- CdPbS4Sn2 (space group C2/m, no. 12), -2.25% biaxial strain parallel to (100): MACE-MPA-0 (machine-learned potential) volume 24.9 Å^3/atom
- CdZnSn2O6 (space group R3), +2.4% shear strain between [0001] and [11-20]: MACE-MPA-0 (machine-learned potential) ΔE vs. the undeformed cell 0.412 meV per atom, shear component of the stress tensor 0.440 GPa
- BaLaNaO6Te (space group F-43m, no. 216): SevenNet-l3i5 (machine-learned potential) ΔHf -2.17 eV/atom
- PbSi2Ge3 (space group C222), -3% biaxial strain in the (010) plane: DFT (PBE) lattice constant a 5.663 Å, lattice parameter b 17.94 Å, unit cell dimension c 5.714 Å, density ρ 5.506 g/cm^3, average nearest-neighbor distance 2.465 Å, smallest first-neighbour distance of lead 2.665 Å
- W3Pt (space group Cmmm), at 4.5 GPa: r2SCAN meta-GGA volume 15.5 Å^3/atom
- NiPtSi4Ti2 (space group Pm, no. 6): DFT (PBE) density ρ 6.441 g/cm^3, average nearest-neighbor distance 2.410 Å, lattice constant a 5.415 Å, lattice parameter b 3.662 Å, unit cell dimension c 6.005 Å, angle β between the conventional lattice vectors a and c 90.60 °
- AuF2H2Lu (space group R3m, no. 160), at the lattice parameters of LuAgH2F2: PBE+D3(BJ) average nearest-neighbor distance 2.039 Å, average distance from the Au site to its 3 nearest neighbors 2.045 Å
- AsIn6P5 (space group P3m1, no. 156): vdW-DF-C09 volume 26.5 Å^3/atom